First-principles data

1. monoclinic ZrO2, Nb dopant on a Zr site neighboring a La dopant on a Zr site, charge +1, spin 1/2, about C1 symmetry, nucleus: Zr with 7 O at 2.03 to 2.32 Å, 2.23 Å from the atom with the most spin: r2SCAN on HSE06 geometries (remark: a lower, rearranged state exists) quadrupole interaction constant eQV_zz/h for zirconium-91 25.6 MHz, ∫(ρ↑ − ρ↓) dV over the atom's Voronoi cell 0.004 electrons